According to r²SCAN, an O atom (bonded to 2 In and 1 Ga; 3.62 Å from the defect) at interstitial H (charge -1; as a hydroxyl; nearest metals Ga at 2.5 Å, In at 2.6 Å, Zn at 2.8 Å, In at 3.0 Å and In at 3.1 Å) in InGaZnO4 in a low-density amorphous state at 5.24 g/cm³ (remark: not checked against measurements; a learned potential made the glass; metals trap two of the electrons, and in HSE06 such forms are almost never as stable as charge +1; without the cell's charged background, about 0.2 eV higher per unit of positive charge; with the core hole its sign may differ) has an initial-state O 1s binding-energy shift (relative to its element's mean in the defect-free film) of -0.39 eV and an initial-state O 1s binding-energy shift (relative to the same atom without the defect) of 0.23 eV.